DFT results

When polar orthorhombic (Pca21) HfO2 with Ti on 6.25% of the cation sites ((001) film at -2% biaxial strain, one quasi-random Hf30Ti2O64 cell, uniform polarization reversal with the polar and spacer layers swapping roles) is calculated with DFT-LDA (remark: the same calculation in r2SCAN+rVV10 missed its lab check; real films switch at far lower fields), the intrinsic coercive field for forward switching, from the steepest slope of the energy path is 19.8 MV/cm and the Ec,int from the path's maximum slope, backward direction is 20.0 MV/cm.

We ran r²SCAN with HSE06 band edges on Cd_Ta in B-Ta₂O₅ (C2/c) (in the growth that favours it most, with chemical potentials relative to the elements of -2.02 eV for Cd and -8.07 eV for Ta) (remark: not checked against measurements) and found that its E_form (EF at midgap) is 2.73 eV.

We ran r²SCAN-D4//PBE0-D3(BJ) on the gas-phase reaction Fe(CO)5 → Fe(CO)4 + CO (remark: this method missed its lab check; a ground state's spin is unsure) and found that its bond-breaking enthalpy at 298 K is 182.1 kJ mol⁻¹.

When CHCHNH adsorbed on Si-terminated NiSi2(111) is calculated with RPBE//rev-vdW-DF2 (remark: the same calculation in rev-vdW-DF2 missed its lab check), the ΔEf (vs. CH₄(g), NH₃(g), H₂(g)) is 2.82 eV.

When the C_O substitutional defect in the Ti₃AlC(001)/m-HfO₂(001)/Ti₃AlC(001) heterostructure (1.5 Å from the electrode's outer plane at interface 1, at a site bonded to 2 Hf + 1 Ti, 7.5×10¹³ per cm²) is calculated with LAK (remark: one site in one model; the defect moves or rebonds away from this site; only its sign was checked against measurements), the electron injection barrier shift (positive = EWF increase) is 0.19 eV.

When the aqueous equilibrium [TiO2Cl(OH)]²⁻ + Cl⁻ + H⁺ ⇌ [TiOCl2(OH)2]²⁻ is calculated with ωB97M-V/C-PCM//B3LYP-D4 with no outer waters and a literature proton hydration energy (remark: not checked against measurements, and ωB97M-V/SMD's mean absolute error on binding constants is 8.1 log units), the log Keq at 25 °C is 17.8.

We ran r²SCAN+rVV10 on the etch reaction MgO(s) + 2 HCl(g) + TMEDA(g) → MgCl2(TMEDA)(g) + H2O(g) (TMEDA = tetramethylethylenediamine) of periodic bulk crystal of MgO (Fm-3m) and found that its net reaction energy per atom removed is -0.89 eV.

We ran HSE06 (relaxed in HSE06) on an O vacancy in amorphous InGaZnO4 of low density (5.53 g/cm³) (mean over sites, Fermi level at the conduction band minimum, against ½O2) (remark: a learned potential made the glass; not checked against measurements) and found that its ΔEf (charge +2) is 3.61 eV.

We ran r2SCAN meta-GGA on Cd substituting for Al at the Σ5 (210)[001] symmetric tilt grain boundary in fcc Al (one Cd atom per 0.18 nm² of boundary, pulled along its normal at 0 K with the lateral lattice held, 32-site bicrystal 4.0 Å across at its narrowest with boundaries 15 Å apart, strain counted from the clean bicrystal's length) (remark: not fully relaxed) and found that its largest inscribed sphere radius at 15% strain, with atoms treated as points is 2.8 Å and its largest lateral slip between neighbouring atoms (at 15% strain) is 2.2 Å.

When diffusion of interstitial potassium in hexagonal La₂O₃ (path: the lowest for long-range travel within one plane, charge +1) is calculated with r2SCAN meta-GGA (remark: not checked against measurements), the lowest eigenvalue of the saddle-point elastic dipole tensor relative to the orientation-averaged ground state (positive for lattice expansion) is -1.7 eV, the intermediate principal value of the saddle-point elastic dipole tensor relative to the orientation-averaged ground state (positive = expansive) is 4.6 eV and the ΔP_max, largest principal elastic dipole of the transition state after subtracting the orientation-averaged ground-state dipole (positive for dilatation of the crystal) is 25.5 eV.

When the gas-phase reaction SOCl2 → SCl2 + O is calculated with PBE0-D3(BJ), the r(S-O), leaving ligand, reactant geometry is 1.435 Å, the Wiberg-Mayer bond order to the leaving group (total) is 1.39, the relaxed bond force constant k_relaxed for the bond that dissociates is 1048 N/m, the QTAIM charge of the leaving ligand in the reactant is -1.23 e and the unrelaxed electronic dissociation energy is 444 kJ mol⁻¹.

We ran r²SCAN+rVV10 on the reaction Hf(MeCp)2Me2 → Hf(MeCp)2Me* + Me* (Hf(MeCp)2Me2 = dimethylbis(methylcyclopentadienyl)hafnium) on amorphous WO₃ slab with a surface OH density of 4.1 per nm², modeling the native oxide on tungsten (1.46 nm² cell) (remark: one patch of a glass that a learned potential made) and found that its product-state length of the newly formed Hf–O bond is 2.05 Å and its product-state length of the newly formed C–W bond is 2.17 Å.